Calculated properties

compound, space group, theory, shear elastic modulus [GPa], Young's modulus [GPa]
CsHgGaF6, Pmmm, r2SCAN+rVV10, 15, 41
Rb2AgNbS4, Fddd, r2SCAN, 5, 14